Crystal, Functional, Remark, Result
MoO(CH3)Cl* → MoO(CH3)* + Cl* on Mo(110), harmonic transition-state theory on RPBE//rev-vdW-DF2, -, "log₁₀ of the forward rate constant kf (s⁻¹) at 200 °C 12.9; log₁₀ of the forward rate constant kf (s⁻¹) at 300 °C 13.0; log₁₀ of the forward rate constant kf (s⁻¹) at 400 °C 13.1; log10 kb (s⁻¹ per site, unit coverages) at 300 °C 8.3"
the reaction SiHCH3* → SiCH3* + H* on Ru(0001), harmonic transition-state theory on r²SCAN+rVV10//rev-vdW-DF2, the same calculation in rev-vdW-DF2 missed its lab check on barriers; a bond is so stretched that an adsorbate may be little more than its pieces, log₁₀ of the forward rate constant kf (s⁻¹) at 200 °C 11.8; log₁₀ of the forward rate constant kf (s⁻¹) at 300 °C 12.1; log₁₀ of the forward rate constant kf (s⁻¹) at 400 °C 12.3